Formula; Space group; System; Theory; Remark; Result
Nb3CrAl2C2; P3m1, #156; -; GGA-PBEsol; -; bulk modulus 186 GPa
In3GaPSb3; P1, #1; Sn_P, 1-in-4 replacement; r²SCAN+D3(BJ); doubtful: it includes the strain energy of another functional's geometry; energy of substitution 1.12 eV
AgInGeS4; I-4, #82; P_S, 1-in-20 replacement; r²SCAN; -; "total spin magnetic moment of the cell 1 Bohr magnetons; highest spin magnetic moment among all atomic sites 0.404 Bohr magnetons"
TiVO3; R3c, #161; -; GGA-PBEsol; "not the ground state; doubtful"; E_f -2.71 eV atom⁻¹